Computed values

aluminum impurity at the CSL Σ5 (310)[001] symmetric tilt boundary in fcc copper (on the Cu site under the strongest compression, 1 solute/0.81 nm²) was studied in DFT-r2SCAN (remark: this method missed its lab check), where its E_seg relative to a substitutional site in bulk Cu (negative if bound) equals 0.03 eV.